Computed values

Mn3ZnGe2 (P6/mmm), on the lattice of Mn3SnGe2; PBEsol+SOC; calculated energy band gap 0.00 eV
monoclinic CoCs$_2$FSSe (Cm), -1% uniaxial strain along [11-20]; LDA; calculated energy band gap 0.66 eV
NiRhPdGa (F-43m); r²SCAN; calculated energy band gap 0.00 eV
trigonal Ag$_2$Co$_2$In$_3$Sb$_3$ (P3m1), at 2 GPa; PBEsol; calculated energy band gap 0.00 eV
monoclinic C$_8$H$_4$N$_2$S$_2$ (P2$_1$/c), at 4.5 GPa; M08-SO; calculated energy band gap 5.85 eV
NaScAs2O7 (C2), +1% biaxial strain in the (001) plane; MN15-L; calculated energy band gap 4.74 eV
CdBi2O6 (P-31m); PBEsol+U; calculated energy band gap 0.00 eV
orthorhombic BaCaMg$_4$Sb$_4$ (Cmmm); HSE06; calculated energy band gap 0.65 eV
monoclinic C$_6$H$_9$BF$_3$NO (P2$_1$/c); RS-DDH; calculated energy band gap 6.78 eV
Hf5Zn2Al (I4/mmm), on the lattice of Ti5Zn2Al; HSE06; calculated energy band gap 0.00 eV
tetragonal IrMn (P4/mmm), +1.5% biaxial strain in the (001) plane, other dimensions held; PBEsol; calculated energy band gap 0.00 eV
trigonal MoSe$_4$Ta$_2$Te$_2$ (P3m1); HSE06; calculated energy band gap 0.00 eV